Calculated properties

adsorbate-free Al(111), band of the antisymmetric Si-C stretch of CH3 bonded to Si (mixed with the rock of CH3 bonded to Si; 2 modes per cell) at the reacting site after the step SiMe3(NMe2) → SiMe3* + NMe2*, cell covering 1.1 square nanometres by rev-vdW-DF2 (remark: not checked against measurements; the product may have lower forms) -> infrared intensity (per cell, field normal to the surface) 0.0 km/mol
Si(100)-(2×1), with one NH2 and one H on each dimer, and every NH2 on the same side of the row, band of the twist of NH2 bonded to Hf and Si (one mode per cell) at the reacting site after the step N-H* + HfCl4 → N-HfCl3* + HCl, 1.2 nm² cell by PBEsol (remark: not checked against measurements; the product may have lower forms) -> infrared intensity (per cell, field normal to the surface) 0.1 km/mol
amorphous SiO2 with 4.1 OH per nm², band of the Si-O stretch of O bonded to Hf and Si (the lower in wavenumber of 2 such; one mode per cell) at the reacting site after the step O-H* + O-Hf(OH)3* → (O)2Hf(OH)2* + H2O (earlier: HfCl4 binds at O-H and loses Cl as HCl, then H2O replaces the grafted group's Cl with OH, releasing HCl (three times)), 1.5 nm² cell by PBEsol (remark: not checked against measurements; one small patch, and a learned potential made the glass; the product may have lower forms; rough, from few k-points) -> infrared intensity (per cell, summed over both in-plane directions) 600 km/mol
clean (010) surface of the β polymorph of Ga₂O₃, band of the rock of CH3 bonded to N (mixed with the antisymmetric deformation of CH3 bonded to N; the highest in wavenumber of 3 such; one mode per cell) at the reacting site after the step SiMe3(NMe2) → SiMe3* + NMe2*, cell covering 1.4 square nanometres by r2SCAN+rVV10 (remark: not checked against measurements; the product may have lower forms) -> infrared intensity (per cell, field normal to the surface) 0.9 km/mol
adsorbate-free Cu(111), band of the bend of CH bonded to two C and Cu (the 8th highest in wavenumber of 8 such; one mode per cell) at the reacting site after the step RuCp2 → Ru(C5H5)* + C5H5*, cell covering 0.9 square nanometres by PBEsol (remark: not checked against measurements; the product may have lower forms) -> infrared intensity (per cell, field normal to the surface) 0.0 km/mol
hydroxylated (-111) surface of monoclinic HfO₂ with 2.3 terminal OH/nm² and 2.3 bridging OH/nm², band of the bend of OH bonded to two Hf (the higher in wavenumber of 2 such; one mode per cell) at the reacting site before the step OH* + MeSO3H → O3SMe* + H2O, cell covering 1.3 square nanometres by rev-vdW-DF2 (remark: not checked against measurements) -> infrared intensity (per cell, field normal to the surface) 0.2 km/mol
AlN(10-10), with one NH2 on each top Al and one H on each top N, band of the N-H stretch of weakly hydrogen-bonded NH bonded to Al and Hf (one mode per cell) at the reacting site before the step N-H* + N-Hf(NH2)3* → (N)2Hf(NH2)2* + NH3 (earlier: HfCl4 binds at N-H and loses Cl as HCl, then NH3 replaces the grafted group's Cl with NH2, releasing HCl (three times)), 0.9 nm² cell by PBEsol (remark: not checked against measurements; another conformer than in r2SCAN+rVV10) -> infrared intensity (per cell, field normal to the surface) 2.6 km/mol
adsorbate-free Ag(111), band of the symmetric Si-C stretch of CH3 bonded to Si (one mode per cell) at the reacting site after the step SiMe3(NMe2) → SiMe3* + NMe2*, cell covering 1.2 square nanometres by PBEsol (remark: not checked against measurements; the product may have lower forms) -> infrared intensity (per cell, field normal to the surface) 8.3 km/mol